Computed values

Calculations on the seventh transition state in the aqueous cleavage of the Si-N bond of Si(NH2)2F-N(SiH3)2 (a cluster model of silicon nitride) by water (helped by H3PO4) (3 further explicit waters, etchant at 1 mol/L, associative path; at this point: Si-N breaks) with ωB97M-V/SMD//B3LYP-D4 yield a Si-N Wiberg bond order (bond to the leaving group) of 0.12, an intrinsic atomic orbital (IAO) charge on the Si center of 1.86 e and a charge of the departing N atom in the intrinsic atomic orbital basis of -1.16 e.

Calculations on near-interfacial V_O in an amorphous HfO2/InGaZnO4 bilayer, both layers amorphous (1.5 Å into the amorphous HfO2 from interface 2, total charge +1, reaction: H in the O vacancy → the vacancy + H on a nearby anion) with r²SCAN (remark: one path at one site in one model; only H's modes are counted; not checked against measurements) yield a ZPE correction to the forward barrier (H) of -0.078 eV, a ZPE(TS) − ZPE(initial state), D isotope of -0.056 eV, a ΔZPE‡_rev (H) of -0.183 eV, a ΔE_ZPE,rev (D) of -0.130 eV, a reaction-energy shift from zero-point motion for ¹H of 0.105 eV and a ZPE correction to the reaction energy (D) of 0.074 eV.

Calculations on gaseous Nb((CH3)3CNH)Cl4 with ωB97X-D3(BJ) yield a magnitude of the dipole moment of 5.23 D.

With transition-state theory on ωB97M(2)//PBE0-D3(BJ), we obtain for the gas-phase reaction Sn(OtBu)2 → Sn(OH)(OtBu) + Me2C=CH2 (remark: not checked against measurements) a log10 of the high-pressure-limit unimolecular rate constant k∞ in s⁻¹ at 200 °C of -13.2, a log10 of the high-pressure-limit unimolecular rate constant k∞ in s⁻¹ at 300 °C of -8.5 and a log10 of the high-pressure-limit unimolecular rate constant k∞ in s⁻¹ at 400 °C of -5.2.

With r²SCAN, we obtain for a Si3≡Si• dangling bond near the Al2O3/Si(001) interface (0.5 Å into the Si from interface 2, the lower (001) face of Si against Al2O3, total charge 0, reaction: Si-H → bare Si + H in a nearby bond) (remark: one path at one site in one model; the same calculation in HSE06 missed its lab check) a forward reaction barrier of 2.33 eV, an ETS − EFS of 0.69 eV and an energy difference between final and initial states, E_f − Ei of 1.64 eV.

Calculations on polar orthorhombic HfO2 (space group Pca2_1) with 12.5% of the cations replaced by Gd and 12.5% by Ta (zero stress, single Hf24Gd4Ta4O64 SQS, single domain, axis 1 ∥ long axis, axis 3 ∥ P (fluorite reference)) with LDA (remark: not checked against measurements) yield a second-order elastic constant C44 of 90 GPa, a second-order elastic constant C55 of 92 GPa and a second-order elastic constant C66 of 133 GPa.

With scalar-relativistic PBE0, we obtain for a pair of neutral K and Pb atoms in vacuum (most stable electronic state found, E = 0 for the dissociated atoms) (remark: not checked against measurements) an interaction energy at a separation of 0.3 Å of 8952.1 eV, an interaction energy at a separation of 0.35 Å of 6037.2 eV, an interaction energy at a separation of 0.4 Å of 4181.9 eV, an interaction energy at a separation of 0.45 Å of 2972.0 eV, an interaction energy at a separation of 0.5 Å of 2173.5 eV and an interaction energy at a separation of 0.6 Å of 1242.7 eV.

Calculations on (11-27)[1-100] STGB in hcp Ti with r²SCAN (remark: not checked against measurements; r2SCAN puts another bulk phase lower; a lower structure may exist; the work of separation may be too high; may not be converged; the cut leaves faces that lie above the crystal's plain ones; may depend on the cell's size; the boundary is a wide layer) yield a W_sep of 3.56 J/m2.

With transition-state theory on rev-vdW-DF2 on r2SCAN+rVV10 geometries, we obtain for one Si atom on free-standing graphene with a single C vacancy (remark: not checked against measurements; only between two bound sites, not for getting free; rough, by a factor of ten or more; no tunnelling) a log10 of the hopping rate in 1/s over the barrier through the sheet, from the landing position at 25 °C of -3.9 and a log10 of the hopping rate in 1/s over the barrier through the sheet, from the landing position at 400 °C of 5.4.

Calculations on an In atom (bonded to 5 O; 3.99 Å from the defect) at interstitial H (charge -1; as a hydroxyl; nearest metals Zn at 2.5 Å, Ga at 2.5 Å, Zn at 2.5 Å, In at 2.6 Å and In at 2.8 Å) in amorphous In-Ga-Zn oxide (In:Ga:Zn = 3:1:1) with r²SCAN (remark: not checked against measurements; a learned potential made the glass; it may ionize in a larger cell; metals trap two of the electrons, and in HSE06 such forms are almost never as stable as charge +1; includes a lasting rearrangement of the glass; without the cell's charged background, about 0.2 eV higher per unit of positive charge; with the core hole its sign may differ) yield an initial-state indium 1s core-electron binding energy minus its mean value in the film without defects of 0.18 eV and an initial-state In 1s core-level shift (CLS) from the same atom's binding energy in the pristine structure of 0.10 eV.

Calculations on the reaction MoH(EtCp)* → MoH* + (EtCp)* on Mo(110) with harmonic transition-state theory on RPBE//rev-vdW-DF2 (remark: the saddle has no imaginary mode on a rigid slab) yield a log10 of the forward rate constant in s⁻¹ at 200 °C of 9.9, a log10 of the forward rate constant in s⁻¹ at 300 °C of 10.5, a log10 of the forward rate constant in s⁻¹ at 400 °C of 10.8 and a log10 of the reverse rate constant in s⁻¹ at 300 °C, per site at unit coverages of 9.3.

With r²SCAN, we obtain for the Pt vacancy on Al/Pt-terminated fluorite PtAl2(110) (ideal bulk termination) (remark: not checked against measurements; this ideal face wouldn't be stable in equilibrium) an effective formation energy E_f,eff at T = 300 °C, referenced to the stoichiometric bulk of 0.99 eV.